Calculated properties

Compound & Symmetry & Functional & States at the Fermi level [per eV per atom] \\
\hline
Pt$_2$HfScLa$_2$ & Ibam, #72 & r²SCAN & 0.95 \\
Pt$_2$GeSi$_2$ & P2$_1$/m, #11 & r²SCAN & 0.31 \\
HfTaCAs & P-3m1 & r²SCAN & 0.15 \\
AuAg$_{14}$Pt & Amm2, #38 & r²SCAN & 0.30 \\